AgTlTe in #187 / DFT-PBEsol (remark: without LO-TO splitting) / ω_max(Γ) 156 cm-1